Crystal; Case; Theory; Remark; Harmonic wavenumber [1/cm]
amorphous SiO2 with 4.1 OH/nm²; "band of the bend of OH bonded to Si (mixed with the motion of the slab's own bonds; the lower in wavenumber of 2 such; one mode per cell) at the reacting site before the step O-H* + Si2Cl6 → O-Si(SiCl3)Cl2* + HCl (SiCl3 = trichlorosilyl), simulation cell of 1.5 nm²"; rev-vdW-DF2; "such values missed their lab check in r2SCAN+rVV10; one small patch, and a learned potential made the glass; less sure, as it couples to atoms that were held"; 817